DFT results

1. [Cr(C2H8NO)(OH)(H2O)4]³⁺ complex in water, octahedral, quartet, ligand bound by 1 alcohol OH, protonated at amine N and coordinated alcohol O; ligand, in any protonation state: ethanolamine: B3LYP-D4/C-PCM with no outer waters max. harmonic vib. freq. 3803 cm^-1
2. [Co(C3H4N2)2(OH)(H2O)2]⁺(aq), trigonal bipyramidal, quartet, ligand bound by 2 ring N, protonated at ring N ×2; ligand, in any protonation state: imidazole: B3LYP-D4/C-PCM with no outer waters max. harmonic vib. freq. 3843 cm^-1
3. aqueous species Hf(C6H4O2)2(OH)2²⁻, distorted octahedral, singlet, ligand bound by 4 phenolic O; ligand, in any protonation state: catecholate: B3LYP-D4/C-PCM with no outer waters max. harmonic vib. freq. 3842 cm^-1
4. [Ga(C5H7NO4)(H2O)3]⁺(aq), octahedral, singlet, ligand bound by 1 amine N and 2 carboxyl O; ligand, in any protonation state: L-glutamate: B3LYP-D4/C-PCM with no outer waters max. harmonic vib. freq. 3794 cm^-1